First-principles data

YMnNiGe2 (I-4m2) / DFT-PBEsol / magnetic moment: 0.60 μB/atom
GaP (001) (P42/mnm), 7.7 Å thick / DFT-HSE06 / ionization potential: 5.99 eV [observed: GaP (F-43m): ionisation energy 5.86 eV]
TiAl2Cl8 (C2/c), neutral Ti vacancy, 44-atom cell / r2SCAN+D3(BJ) / mean outward shift of the defect site's first shell of neighbours: 0.091 Å / largest shift of a host atom: 0.355 Å
SrAcFeO4 (I4mm), neutral Fe monovacancy, supercell of 35 atoms / DFT-r2SCAN / density of states within about 0.4 eV of the Fermi level: 0.097 states/eV per atom / spin polarisation near the Fermi level: 82.68 % / net spin moment of the cell: 17 μB / largest spin moment on one atom: 3.365 μB
Li3SbS4 (I-42m), Sn substituting for Sb, 1 in 8 / DFT-HSE06 / substitution energy: 1.21 eV
Y2ScCu3 (101) (P4/mmm), 12.7 Å thick / DFT-HSE06 / work function: 3.28 eV
Ni2CuIn (100) (I4/mmm), 3.8 Å thick / MS1 / calculated band gap: 0.00 eV
Sc3RhGa2 (110) (P4/mmm), 9.3 Å thick / DFT-r2SCAN / calculated band gap: 0.00 eV
CsInBr2 (001) (C2/c), 10.0 Å thick / sX-LDA / calculated smallest direct gap: 2.564 eV
FePt3Ga (100) (C2/c), 6.5 Å thick / PET-OMat-S (machine-learned potential) / surface energy: 1.32 J/m2
MnTe2 (Cmcm), Cr substituting for Mn, 1 in 8 / MACE-MPA-0 (machine-learned potential) (remark: doubtful: it includes the strain energy of another functional's geometry) / substitution energy: 0.22 eV
SnSi5 (P3m1) / BEEF-vdW / density of states within about 0.4 eV of the Fermi level: 0.102 states/eV per atom
BaIrPdO6 (11-20) (P312), 10.5 Å thick / DFT-HSE06 (remark: doubtful) / ionization potential: 6.15 eV
ScOBr, Ti at the Sc position in a sheet, 1 in every 8 substituted / DFT-r2SCAN (remark: doubtful) / calculated widest gap near the Fermi level: 2.254 eV
LiFeHfTiO6 (R3) / PBEsol+SOC (remark: doubtful: it includes the strain energy of another functional's geometry) / energy of mixing from LiFeTi2O6 and LiFeHf2O6 in the R3 structure: -0.935 meV/atom
Co5Ga6 (Immm) / MACE-MPA-0 (machine-learned potential) (remark: without LO-TO splitting) / highest zone-center phonon: 251 cm-1